r2SCAN on HSE06 geometries gives a vacant lanthanum site (VLa) in hexagonal La₂O₃ (space group P-3m1, No. 164) (charge -2, spin 1/2, about Cs symmetry, nucleus: La with 8 O at 2.34 to 2.88 Å, 2.75 Å from the atom with the most spin) (remark: this charge is never the stable one; the state is in doubt; the isotropic part lacks core polarization) an isotropic ¹³⁹La hyperfine coupling a of -21.2 MHz and an axial ¹³⁹La hyperfine coupling b (A∥ = a + 2b) of -1.43 MHz.